formula	system	theory	remark	log10 of the W(110)/SiO$_{2}$ uptake rate ratio at 250 °C
clean W(110) surface versus an a-SiO$_{2}$ surface with 4.1 OH groups per nm²	initial uptake of WCl5 after the inhibitor bis(dimethylamino)dimethylsilane (100 Pa; a layer with a one-molecule gap in each cell wherever it stays), precursor partial pressure 10 Pa	transition-state theory on r2SCAN+rVV10 (no better than guessing on published processes)	this method missed its lab check on sticking probabilities; first steps on ideal surfaces, not a film's selectivity; one patch of a glass that a learned potential made; the slab has a lower form; this approach missed its lab check on selectivity; uptake on W(110) may be too high	5.6